wurtzite gallium nitride, substitutional germanium on the gallium site paired with substitutional manganese on the gallium site, charge 0, spin 5/2, about C1 symmetry, nucleus: N with 1 Ge at 1.83 Å, 2 Ga at 1.94 to 1.95 Å and 1 Mn at 2.11 Å, 2.11 Å from the atom with the most spin / PBEsol on HSE06 geometries / isotropic ¹⁴N hyperfine coupling a: 1.46 MHz / axial ¹⁴N hyperfine coupling b (A∥ = a + 2b): 0.42 MHz / quadrupole coupling eQVzz/h of ¹⁴N: -1.74 MHz / net spin on the atom (in its Voronoi cell): 0.082 electrons
2H-aluminum nitride, substitutional calcium on the aluminum site paired with substitutional titanium on the aluminum site, charge +1, spin 1/2, about C1 symmetry, nucleus: N with 4 Al at 1.85 to 1.90 Å, 2.79 Å from the atom with the most spin / PBEsol on HSE06 geometries / isotropic ¹⁴N hyperfine coupling a: 1.67 MHz / axial ¹⁴N hyperfine coupling b (A∥ = a + 2b): 3.23 MHz / quadrupole coupling eQVzz/h of ¹⁴N: 0.08 MHz / net spin on the atom (in its Voronoi cell): 0.060 electrons
c-boron nitride, substitutional magnesium on the boron site, charge +1, spin 1, about C3v symmetry, nucleus: N with 4 B at 1.55 to 1.57 Å, 2.37 Å from the atom with the most spin, mean of 3 alike / DD-PBE0 on HSE06 geometries (remark: probably depends on the cell's size) / isotropic ¹⁴N hyperfine coupling a: 1.45 MHz / axial ¹⁴N hyperfine coupling b (A∥ = a + 2b): 1.48 MHz / quadrupole coupling eQVzz/h of ¹⁴N: 0.39 MHz / net spin on the atom (in its Voronoi cell): 0.047 electrons
anatase TiO2 [I41/amd], N on O's site next to N on O's site, charge +1, spin 1/2, about Cs symmetry, nucleus: N with 1 N at 1.31 Å and 3 Ti at 2.05 to 2.23 Å, part of the defect and with the most spin / hybrid DFT (HSE06) (remark: this charge is never the stable one) / isotropic ¹⁴N hyperfine coupling a: 11.0 MHz / axial ¹⁴N hyperfine coupling b (A∥ = a + 2b): 18.8 MHz / quadrupole coupling eQVzz/h of ¹⁴N: -2.14 MHz / field-gradient asymmetry η: 0.04 / net spin on the atom (in its Voronoi cell): 0.381 electrons / net s spin on the atom (in its PAW sphere): 0.008 electrons
ordered Hf0.5Zr0.5O2 [Pc], substitutional nitrogen on the oxygen site paired with substitutional tungsten on the hafnium site, polar orthorhombic phase, Hf and Zr in alternate (001) planes, charge -1, spin 1, on the O site with 2 Hf and 2 Zr at a mean 2.19 Å, about C1 symmetry, nucleus: N with 1 W at 2.05 Å, 2 Zr at 2.09 to 2.18 Å and 1 Hf at 2.19 Å, part of the defect, 2.05 Å from the atom with the most spin / PBEsol on HSE06 geometries / isotropic ¹⁴N hyperfine coupling a: -1.53 MHz / axial ¹⁴N hyperfine coupling b (A∥ = a + 2b): -0.97 MHz / quadrupole coupling eQVzz/h of ¹⁴N: 1.10 MHz / net spin on the atom (in its Voronoi cell): 0.080 electrons
α-germanium, nitrogen-vacancy complex, at the measured lattice, charge 0, spin 1/2, about Cs symmetry, nucleus: N with 3 Ge at 1.94 to 1.95 Å, part of the defect, 4.35 Å from the atom with the most spin / hybrid DFT (HSE06) (remark: probably depends on the cell's size; sensitive to the k-mesh) / isotropic ¹⁴N hyperfine coupling a: -0.08 MHz / axial ¹⁴N hyperfine coupling b (A∥ = a + 2b): 0.11 MHz / quadrupole coupling eQVzz/h of ¹⁴N: -4.50 MHz / field-gradient asymmetry η: 0.00 / net spin on the atom (in its Voronoi cell): 0.003 electrons / net p spin on the atom (in its PAW sphere): 0.001 electrons
β-silicon nitride, substitutional carbon on the nitrogen site paired with silicon on the nitrogen site, charge +1, spin 1/2, on the N site with 3 Si at a mean 1.73 Å and the N site with 3 Si at a mean 1.73 Å, about C1 symmetry, nucleus: N with 3 Si at 1.69 to 1.75 Å, 3.04 Å from the atom with the most spin / DD-PBE0 on HSE06 geometries (remark: this charge is never the stable one) / isotropic ¹⁴N hyperfine coupling a: 19.0 MHz / axial ¹⁴N hyperfine coupling b (A∥ = a + 2b): 4.99 MHz / quadrupole coupling eQVzz/h of ¹⁴N: -1.76 MHz / net spin on the atom (in its Voronoi cell): 0.091 electrons
4H-silicon carbide, substitutional chlorine on the carbon site paired with substitutional nitrogen on the carbon site, 4H polytype, charge -1, spin 1/2, on the hexagonal site of C and the hexagonal site of C, about C1 symmetry, nucleus: N with 3 Si at 1.75 to 1.78 Å, part of the defect, 3.54 Å from the atom with the most spin / r2SCAN on HSE06 geometries (remark: in a test radical the isotropic part was over 25% off the all-electron value) / isotropic ¹⁴N hyperfine coupling a: 1.43 MHz / axial ¹⁴N hyperfine coupling b (A∥ = a + 2b): 0.09 MHz
hexagonal La2O3 [P-3m1], Ge on La's site next to N on O's site, charge +1, spin 1/2, on the O site with 4 La at a mean 2.39 Å, about C1 symmetry, nucleus: N with 1 Ge at 1.83 Å and 4 La at 2.61 to 3.26 Å, part of the defect and with the most spin / DD-PBE0 on HSE06 geometries (remark: this charge is never the stable one) / isotropic ¹⁴N hyperfine coupling a: 22.9 MHz / axial ¹⁴N hyperfine coupling b (A∥ = a + 2b): 36.2 MHz / net spin on the atom (in its Voronoi cell): 0.824 electrons
sinoite (disilicon dinitride oxide), substitutional aluminum on the silicon site paired with oxygen on the nitrogen site, charge -1, spin 1/2, about C1 symmetry, nucleus: N with 3 Si at 1.72 to 1.74 Å, 1.74 Å from the atom with the most spin / hybrid DFT (HSE06) (remark: this charge is never the stable one) / isotropic ¹⁴N hyperfine coupling a: 25.3 MHz / axial ¹⁴N hyperfine coupling b (A∥ = a + 2b): 3.27 MHz / quadrupole coupling eQVzz/h of ¹⁴N: -2.11 MHz / field-gradient asymmetry η: 0.31 / net spin on the atom (in its Voronoi cell): 0.065 electrons / net s spin on the atom (in its PAW sphere): 0.009 electrons